Simulation summary

## NiPdGeSi in Pmc2₁
PET-MAD-S 1.6 (machine-learned potential) results
mean atomic volume: 14.0 Å³/atom

## GaAlSc₂As₄ in P4/mmm
PBE results
ΔH_f: -0.67 eV/atom

## CdZnS2 in P3m1, +4.5% biaxial strain in the (0001) plane
PBE results
remark: doubtful
ε_s: 11.7

## Zn₅MgO₆ in P31m, +2% biaxial strain in the (10-10) plane
LDA results
E_strained − E_unstrained: 5.400 meV/atom
average of the two in-plane principal stresses (tension taken as positive): 3.959 GPa